Simulation summary

r2SCAN run on hexagonal HfMn6GaGe5 (P6mm, #183) finished: minimum manganese–germanium bond distance d_min = 2.49 Å, minimum gallium–germanium bond distance d_min = 2.59 Å, minimum hafnium–germanium bond distance d_min = 2.75 Å
r2SCAN run on monoclinic SrPt3Au9 (C2/m, #12) finished: ρλ along the worst axis = 23.8 ×10⁻¹⁶ Ω m²